First-principles data

Crystal  Space group  Case  Functional  Result
MgPdGa  I4mm, no. 107  -  WC  N(E) within ~0.2 eV of E_F 0.281 states/eV per atom; average v_F 8.733 10⁵ m/s; G_Hill 39.64 GPa; isotropic Young's modulus in the Voigt–Reuss–Hill (VRH) scheme 103.6 GPa; C11 125.1 GPa; C12 95.82 GPa
AgCu3Au3In  P-6m2, no. 187  under 9 GPa pressure  PBEsol  N(E) within ~0.2 eV of E_F 0.231 states/eV per atom